{"compound": "hexagonal AlTi2O", "space_group": "P63/mmc", "method": "DFT-PBEsol", "lowest optical phonon at the zone centre (negative if imaginary) [cm⁻¹]": 109.5, "resistivity from phonons at 300 K (in the basal plane) [μΩ cm]": 64.28, "resistivity from phonons at 300 K (along c) [μΩ cm]": 157.6, "electron-phonon coupling constant λ": 0.657, "electrons' mean free path at 300 K [nm]": 2.552}
{"compound": "Cs2SrCdBi2", "space_group": "P-4m2", "method": "DFT-PBEsol", "lowest optical phonon at the zone centre (negative if imaginary) [cm⁻¹]": 38.78}